Calculated properties

Compound & Space group & Theory & m$_e$* [mₑ] & experiment \\
\hline
HgS & Pmmn & r²SCAN+rVV10 & 0.10 & HgS (sphalerite, F-43m): electron mass 0.045 m_e \\
Mg5Ti13O30 & Cm & r²SCAN+U & 9.10 & - \\
CdCsAsBr$_6$ & P312 & r²SCAN+rVV10 & 2.20 & - \\
LaKPo$_2$ & R$\bar{3}$m & r²SCAN+rVV10 & 0.57 & - \\
Al$_3$O$_3$N & Pnma & r²SCAN & 0.39 & - \\
SnCr$_2$Rb$_2$Se$_6$ & C2/m & r²SCAN+rVV10 & 1.50 & - \\
Na2H2P2O7 & Fddd & r²SCAN & 0.54 & - \\
Ta$_2$Sm$_4$Na$_2$K$_2$O$_{13}$ & C2/c & r²SCAN & 0.68 & - \\